DFT results

Task: estimate the scalar-relativistic r2SCAN result for a free pair of neutral technetium and tantalum atoms (lab energies for Tc on stationary Ta, classical scattering off the repulsive wall of the lowest electronic state found) (remark: not checked against measurements).
Answer: nuclear stopping cross section (at 154 eV) 321 eV Å², nuclear stopping cross section (at 462 eV) 665 eV Å², nuclear stopping cross section (at 1541 eV) 1330 eV Å² and nuclear stopping cross section (at 4623 eV) 2260 eV Å²

Q: What does rev-vdW-DF2 give for C_i (within the layer) in free-standing single-layer InSe (remark: the same atoms are lower as another defect; not checked against measurements)?
A: The binding energy of the free neutral atom to the sheet (positive if bound) is 3.33 eV.

Q: What does r2SCAN+rVV10 give for wurtzite ZnO with Be on 41.7% of the cation sites (stress-free, one quasi-random Zn28Be20O48 cell) (remark: not checked against measurements)?
A: The longitudinal sound speed along c at open circuit is 7.55 km/s.

Q: What does r2SCAN ΔSCF give for an O atom (of a hydroxyl; neighbours Ga at 1.82 Å (which has 4 O), In at 2.13 Å (6 O); H at 1.010 Å; 1.01 Å from the defect) at interstitial H (charge +1; as a hydroxyl; nearest metals Ga at 2.3 Å, Ga at 2.3 Å, Zn at 2.4 Å, Zn at 2.5 Å and In at 2.6 Å) in In-Ga-Zn oxide (amorphous, 2:2:1 metal atomic ratio) (remark: a learned potential made the glass; includes a lasting rearrangement of the glass; without the cell's charged background, about 0.2 eV higher per unit of positive charge)?
A: The core-level O 1s binding-energy shift (relative to its element's mean in the defect-free film) is 0.99 eV.

Q: What does ωB97X-D3(BJ) give for gaseous Ru(allyl)Cl(CO)2⁺ (doublet, cation of: (allyl)dicarbonylchlororuthenium)?
A: The Hirshfeld spin population on the allyl ligand is 0.11, the Hirshfeld spin population on the Cl atom is 0.29, the lowest Hirshfeld spin population on one carbonyl ligand is -0.01 and the highest Hirshfeld spin population on one carbonyl ligand is 0.06.

Task: estimate the PW6B95-D3(BJ)//ωB97X-D3(BJ) result for an intermediate of the gas-phase ligand exchange Ga(C2H5)3 + AlCl3 → Ga(C2H5)2Cl + Al(C2H5)Cl2 (singlet, with both the old and the new bonds) (remark: not checked against measurements).
Answer: enthalpy at 298 K relative to the separated reactants -103.9 kJ/mol

Q: What does r²SCAN give for Te lattice diffusion in face-centred cubic Ag (remark: this method missed its lab check)?
A: The energy of the substitutional Te above the most stable state of Te there is 0.00 eV and the energy of the pair of substitutional Te and a vacancy on Ag sites above the most stable state of Te there is 0.53 eV.

Q: What does HSE06 ΔSCF give for an O atom (bonded to 1 H at 0.96 Å and 1 Si at 1.60 Å with an angle of 119°; 4.8 Å from the defect's centre; 3.5 Å into the amorphous SiO2 from the interface at the Si face (0001) of 4H-SiC) at an O vacancy (charge 0; 3.8 Å into the amorphous SiO2 from the interface at the C face (000-1) of 4H-SiC) in a stack of 4H-SiC slab with SiO$_{2}$-covered polar surfaces (remark: atoms' shifts narrowly missed their lab check; one small model of the interface)?
A: The core-level O 1s binding-energy shift (relative to the same atom without the defect) is 0.13 eV.

Q: What does HSE06-D3(BJ)//r2SCAN+rVV10 give for the reaction TiCl4 → TiCl3* + Cl* on amorphous Al2O3 with 7.2 OH per nm² (1.11 nm² cell) (remark: r2SCAN+rVV10 missed its lab check on barriers; an unconfirmed saddle; one patch of a glass that a learned potential made; other bonds change too; the saddle may be that of another motion; the slab has a lower form)?
A: The activation barrier (from the adsorbed state) is 0.43 eV and the transition-state energy (relative to the separated reactants) is -1.32 eV.

Task: estimate the HSE result for a single Sb atom adsorbed on free-standing pentagonal PdSe$_{2}$ monolayer (remark: such values missed their lab check).
Answer: transition level above valence band (+1/0) 0.53 eV, transition level below conduction band (+1/0) 1.68 eV, transition level relative to the vacuum level (+1/0) -5.45 eV, transition level above valence band (0/-1) 1.70 eV, transition level below conduction band (0/-1) 0.51 eV and transition level relative to the vacuum level (0/-1) -4.27 eV

Task: estimate the rev-vdW-DF2//r2SCAN+rVV10 result for the reaction N-H* + butanal → N-(butanal·H)* on β-Si$_{3}$N$_{4}$(0001) with 6.0 OH/nm² and 6.0 NH/nm² (1.50 nm² of surface per supercell) (remark: not checked against measurements; the slab has a lower form).
Answer: reaction energy (from the separated reactants to the adsorbed products, with the surface annealed) 0.91 eV

Task: estimate the PBE0-D3(BJ)//ωB97X-D3(BJ) result for the reactant-side complex (gas-phase oxidative addition, RhCl(CO)$_{2}$ + H$_{2}$O → RhH(OH)Cl(CO)$_{2}$) (calculated as a singlet) (remark: not checked against measurements).
Answer: enthalpy at 298 K relative to the separated reactants -103.4 kJ/mol

Task: estimate the rev-vdW-DF2 result for the reaction Mo((CH3)3CN)2(N(CH3)2)2(g) + 6 N2H4(g) → Mo(s) + 12 HCN(g) + 21 H2(g) + 2 N2(g) (remark: this method missed its lab check, putting depositions too far uphill).
Answer: electronic reaction energy 20.00 eV, reaction free energy with each gas at 1 bar (200 °C) -3.58 eV, reaction free energy with each gas at 1 bar (300 °C) -7.36 eV and reaction free energy with each gas at 1 bar (400 °C) -11.20 eV

Q: What does r2SCAN+rVV10 give for an adatom of Ti on the Se face on free-standing monolayer WSSe (Janus 2H) (remark: such values missed their lab check)?
A: The transition level above valence band (+2/+1) is -0.30 eV, the transition level below conduction band (+2/+1) is 2.16 eV and the transition level relative to the vacuum level (+2/+1) is -5.97 eV.

Q: What does B2GP-PLYP-D3(BJ)//ωB97X-D3(BJ) give for the gas-phase dissociative ionization e⁻ + AlMe2(NMe3) → AlMe2 + NMe3⁺ + 2 e⁻ (remark: not checked against measurements)?
A: The thermochemical threshold energy at 0 K is 8.71 eV.

Task: estimate the HSE06//r2SCAN+rVV10 result for the removal of one surface atom as HfF4(g) on hydroxylated monoclinic HfO2(001), with 7.6 bridging OH per nm², after replacing 7.6 OH per nm² by F (1.05 nm² cell) (remark: not checked against measurements; an upper bound).
Answer: removal energy (at the easiest site found, with any ligands taken from the surface) 5.38 eV

Task: estimate the LAK on r2SCAN geometries result for an O atom (bonded to 1 In, 2 Ga and 1 Zn at 1.88 to 2.49 Å) in In-Ga-Zn oxide (amorphous, 4:1:1 metal atomic ratio) (quenched sample no. 2, free of defects) (remark: such values missed their lab check; a learned potential made the glass).
Answer: quadrupole coupling C_Q of ¹⁷O 4.31 MHz

Task: estimate the r2SCAN on HSE06 geometries result for a $\mathrm{B_{i}}$ center in alpha-quartz SiO$_{2}$ (charge +2, spin 1/2, about C1 symmetry, nucleus: O with 1 B at 1.48 Å and 2 Si at 1.77 to 1.79 Å, 1.48 Å from the atom with the most spin) (remark: this charge is never the stable one).
Answer: quadrupole coupling eQVzz/h of ¹⁷O 6.43 MHz and net spin on the atom (in its Voronoi cell) 0.036 electrons

Q: What does RPBE give for a $\mathrm{Mo_{Al}}$ center in RuAl (space group Pm$\bar{3}$m, no. 221) (remark: not checked against measurements)?
A: The formation energy relative to that of Mo's most stable site (extreme Ru-rich limit, where a native defect costs no energy) is 0.00 eV, the formation energy relative to that of Mo's most stable site (extreme Al-rich limit, where a native defect costs no energy) is 0.00 eV and the formation energy relative to that of Mo's most stable site (chemical potentials midway between their two extremes) is 0.00 eV.

Q: What does r²SCAN give for W on Ga's site in InGaZnO4 (space group P2/m) (with its cations ordered, in its lowest form at each charge) (remark: the supercell may bias an open shell's anisotropy; not checked against measurements)?
A: The lowest principal value of the elastic dipole (positive if it expands the crystal) (charge +2, Fermi level at the valence band top) is 7.5 eV, the middle principal value of the elastic dipole (positive if it expands the crystal) (charge +2, Fermi level at the valence band top) is 8.6 eV and the highest principal value of the elastic dipole (positive if it expands the crystal) (charge +2, Fermi level at the valence band top) is 18.4 eV.

Q: What does scalar-relativistic LDA give for a free pair of neutral vanadium and arsenic atoms (lowest electronic state found, relative to the separated-atom limit) (remark: not checked against measurements)?
A: The interaction energy (2 Å apart) is -3.593 eV.

Q: What does r²SCAN give for an In atom (with a share of the trapped electrons; neighbours O at 2.06, 2.12, 2.12 and 2.42 Å; nearest metal In at 3.03 Å; 1.76 Å from the defect) at an O vacancy (charge 0; the missing O was bonded to 3 In; nearest metals In at 1.8 Å, In at 2.0 Å, In at 2.0 Å, Ga at 3.2 Å and In at 3.6 Å) in amorphous indium-gallium oxide (1:1 In:Ga) (remark: such values missed their lab check, which had only other elements; a learned potential made the glass)?
A: The quadrupole coupling C_Q of ¹¹⁵In is 277 MHz and the field-gradient asymmetry η is 0.36.

Task: estimate the r²SCAN result for wurtzite Zn0.67Mg0.33O with S on 4.17% of the anion sites (stress-free, one quasi-random Zn32Mg16O46S2 cell) (remark: the same calculation in r2SCAN+rVV10 missed its lab check).
Answer: optical permittivity perpendicular to c 3.73 and optical permittivity along c 3.80

Task: estimate the LAK result for CaPdPb (space group Pnma, no. 62) (r2SCAN cell and atomic positions, with c > a > b).
Answer: product ρλ of resistivity and mean free path (constant mean free path, along a) 26.5 ×10⁻¹⁶ Ω m², product ρλ of resistivity and mean free path (constant mean free path, along b) 19.2 ×10⁻¹⁶ Ω m², product ρλ of resistivity and mean free path (constant mean free path, along c) 17.4 ×10⁻¹⁶ Ω m² and product ρλ of resistivity and mean free path (constant mean free path, from the conductivity's mean over directions) 20.4 ×10⁻¹⁶ Ω m²